Simulation summary

Nb2ReS3Se3 (space group P3m1) by DFT (LDA) => density of states N(E) averaged over approximately EF ± 0.2 eV 0.894 states/eV per atom
AsHf6P2 (space group P-62m) by r2SCAN+SOC => density of states N(E) averaged over approximately EF ± 0.2 eV 0.651 states/eV per atom
CoTaTi (space group Fmmm) by AM05 => density of states N(E) averaged over approximately EF ± 0.2 eV 1.149 states/eV per atom
AsCu3S4 (space group P-43m), ε_[001] = +2%, uniaxial by MS-B86bl => density of states N(E) averaged over approximately EF ± 0.2 eV 0.315 states/eV per atom, ΔE vs. the undeformed cell 1.302 meV per atom, uniaxial stress σ (positive in tension) 1.369 GPa